DFT results

rVV10 gives a neutral vacancy on the Rh sublattice (next to 10 Rh and 2 V) in VRh7 (Fm-3m) (32-atom cell, Rh-rich growth conditions) (remark: doubtful: it includes the strain energy of another functional's geometry) a formation energy E_f of 1.66 eV.

PBEsol+D3 gives a neutral In-on-Al antisite in Li2InAlSe4 (I-42m) (40-atom cell, from the pure elements) (remark: doubtful: it includes the strain energy of another functional's geometry) a formation energy E_f of 0.81 eV.

MACE-MPA-0 (machine-learned potential) predicts that a neutral vacancy on the C sublattice in SnSi10C (Pm) (relative to the pure elements, supercell of 48 atoms) has a formation energy E_f of -0.92 eV.

HSE06 gives a neutral vacancy on the Mg sublattice (next to 3 Ga, 3 In and 8 Mg) in Mg7In2Ga (P3m1) (relative to the pure elements, supercell of 40 atoms) (remark: doubtful: it includes the strain energy of another functional's geometry) a formation energy E_f of -0.02 eV.

rVV10 gives a neutral Mo-on-Se antisite (site 2 of 4) in TaW2MoSe8 (P-6m2) (relative to the pure elements, supercell of 36 atoms) a formation energy E_f of 4.62 eV.

r²SCAN gives a neutral interstitial O atom in Ta4NbMo3 (Pmmm) (relative to the pure elements, supercell of 32 atoms) a formation energy E_f of -2.84 eV.

GGA-PBEsol predicts that a neutral Ti vacancy (site 2 of 3) in Ti3VO6 (Pm) (30-atom cell, from the pure elements) (remark: doubtful) has a formation energy E_f of 2.21 eV.

r2SCAN+rVV10 gives a neutral native Ga interstitial in Ga2SSe2 (I41md) (relative to the pure elements, supercell of 50 atoms) a formation energy E_f of 1.84 eV.

rev-vdW-DF2 gives a neutral vacancy on the Pt sublattice (next to 4 Pd and 8 Pt) in Pt6PdSn (P4/mmm) (relative to the pure elements, supercell of 32 atoms) (remark: doubtful: it includes the strain energy of another functional's geometry) a formation energy E_f of 1.53 eV.

PET-OMAD-S (machine-learned potential) gives a neutral Ta interstitial in Hf2Ta2Se7Te (Pm) (24-atom cell, from the pure elements) (remark: doubtful: it includes the strain energy of another functional's geometry) a formation energy E_f of 0.12 eV.

rMS-RPBEl predicts that a neutral vacancy on the P sublattice (next to 1 Ga and 3 In) in In2GaP3 (P21) (relative to the pure elements, supercell of 24 atoms) (remark: doubtful: it includes the strain energy of another functional's geometry) has a formation energy E_f of 2.44 eV.

HSE06 gives a neutral Al vacancy in LaZnAl (Pnma) (24-atom cell, from the pure elements) (remark: doubtful: it includes the strain energy of another functional's geometry) a formation energy E_f of 1.98 eV.

GGA-PBEsol gives a neutral Ti-on-Mo antisite in Ti5MoC4Si2 (P3m1) (relative to the pure elements, supercell of 48 atoms) (remark: doubtful) a formation energy E_f of -1.13 eV.

GGA-PBEsol predicts that a neutral Cs interstitial in Cs4Ag2PBi (Amm2) (32-atom cell, from the pure elements) (remark: doubtful) has a formation energy E_f of 1.66 eV.

MACE-MPA-0 (machine-learned potential) gives a neutral vacancy on the S sublattice (site 1 of 3) in Cd6S5Se (C2) (relative to the pure elements, supercell of 36 atoms) a formation energy E_f of 2.57 eV.

N12 gives a neutral Ge-on-Si antisite (next to 3 Ge and 1 Si) in SnGe8Si3 (Cm) (relative to the pure elements, supercell of 24 atoms) (remark: doubtful: it includes the strain energy of another functional's geometry) a formation energy E_f of -0.07 eV.